DFT results

r2SCAN+rVV10 gives Au(001) on a LiTaO3(10−10) (lithium niobate type) substrate a metal–substrate distance of 1.71 Å. r2SCAN+rVV10 gives Fm-3m Ag(111) on Pmn21 Cu2HgSiSe4(010) (remark: this method failed a lab check: work of separation) a W_sep of 0.840 J m-2. DFT (r2SCAN) predicts that CuNi6Ti in P4/mmm has a shear modulus of 93 GPa and an E of 244 GPa. DFT (r2SCAN) predicts that La2ZnO4 in Cmce has a volumetric mass density of 6.88 g/cc, an E_hull (compound itself excluded from the hull) of 57 meV per atom and an atomization energy per atom of 6.00 eV atom⁻¹. r2SCAN+rVV10 with HSE06 band edges gives the hexagonal MoTe2(0001)/orthorhombic GeF2(101) heterojunction a valence band discontinuity ΔE_v (positive if higher in the film) of 2.17 eV and a conduction band discontinuity ΔE_c (positive if higher in the film) of -1.76 eV. r2SCAN+rVV10 gives Cu(111) on an YVO4(100) (zircon type) substrate (remark: this method failed a lab check: a work of adhesion's change between two substrates) a W_sep of 0.720 J m-2, a work of adhesion W_ad (at most 2γ_metal) of 0.716 J m-2 and a contact angle θ of 128 degrees. r2SCAN+rVV10 with HSE06 band edges gives R-3m KDyS2(10-14) on P4mm BaTiO3(210) (remark: 4f levels left out) a valence band discontinuity ΔE_v (positive if higher in the film) of 0.925 eV and a conduction band discontinuity ΔE_c (positive if higher in the film) of 0.802 eV. r2SCAN+rVV10 predicts that P21/m PbTi3O7(001) on F-43m GaP(111)A, fit 3 has a W_sep of 1.15 J m-2, a shortest nearest-neighbour distance across the interface of 1.82 Å and a dipole-induced potential shift at the interface of 0.410 eV. r2SCAN+rVV10 gives P63/mmc Ti(0001) on C2/c CaGa4O7(110), fit 2 a shortest nearest-neighbour distance across the interface of 1.99 Å and a dipole-induced potential shift at the interface of 1.36 eV. r2SCAN+rVV10 gives Fd-3m ZrW2(110) on Imma MgB7(011) a shortest nearest-neighbour distance across the interface of 2.05 Å and a dipole-induced potential shift at the interface of -0.832 eV. r2SCAN+rVV10 gives Fm-3m Al(111) on R-3m RbLaO2(0001) a shortest nearest-neighbour distance across the interface of 3.83 Å and a dipole-induced potential shift at the interface of 2.35 eV. r2SCAN+rVV10 with HSE06 band edges gives P3221 SiO2(01-11) on Pm-3m CsPbF3(110) a valence band discontinuity ΔE_v (positive if higher in the film) of -3.87 eV and a conduction band discontinuity ΔE_c (positive if higher in the film) of 1.23 eV.